Simulation summary

According to PBEsol, the (2 0 1) surface plane of titanium silicide (Ti₂Si) in I4/mcm has a surface energy of 2.55 J/m^2.

At the r2SCAN+rVV10 level, the (100) surface of LiCuGa2S4 in I-4 shows a surface energy of 0.86 J/m^2.

According to r2SCAN, the (11-22) surface plane of LaAu₂ intermetallic in P6/mmm has a surface energy of 0.87 J/m^2.

At the r2SCAN level, the (1 0 0) surface plane of strontium ruthenium tantalum oxide (Sr₂RuTaO₆) in C2/m shows a surface energy of 1.36 J/m^2.